{"compound": "Cu_4 supported on non-terminated Si(100) with a p(2×2) buckled-dimer structure", "system": "lowest-energy isomer identified, without surface reaction", "method": "rev-vdW-DF2", "remark": "the same calculation in r2SCAN+rVV10 missed its lab check; may include a change of the surface itself; an atom lies within the surface; includes the cost of raising sunken adatoms to the surface; the intact adatom is only metastable", "binding energy per atom relative to isolated adatoms (positive = bound) [eV]": 0.19, "detachment energy of one atom to an isolated adatom [eV]": 0.26}
{"compound": "adsorbed Zn5 cluster on an α-cristobalite SiO2(101) slab with areal densities of 2.4 nm⁻² for OSi(CH3)3 and 2.4 nm⁻² for OH", "system": "lowest-energy isomer identified, without surface reaction", "method": "GGA-PBEsol", "remark": "the same calculation in r2SCAN+rVV10 missed its lab check; an atom lies within the surface; includes the cost of raising sunken adatoms to the surface", "binding energy per atom relative to isolated adatoms (positive = bound) [eV]": 0.36, "detachment energy of one atom to an isolated adatom [eV]": 0.38}
{"compound": "a 4-atom Mn cluster on bare wurtzite ZnO(10-10)", "system": "lowest form found, unreacted with the surface", "method": "HSE06+D3(BJ)//r2SCAN+rVV10", "remark": "the same calculation in r2SCAN+rVV10 missed its lab check; the intact adatom is only metastable; rests on an intact structure that is metastable against reacting with the surface; the program warned about an electronic state", "binding energy per atom relative to isolated adatoms (positive = bound) [eV]": 0.20}
{"compound": "Al_5 cluster on β-Si3N4(10-10) with 4.5 NH2 and 4.5 NH groups per nm²", "system": "lowest-energy isomer identified, without surface reaction", "method": "GGA-PBEsol", "remark": "the same calculation in r2SCAN+rVV10 missed its lab check; may include a change of the surface itself", "binding energy per atom relative to isolated adatoms (positive = bound) [eV]": 1.20, "detachment energy of one atom to an isolated adatom [eV]": 1.17}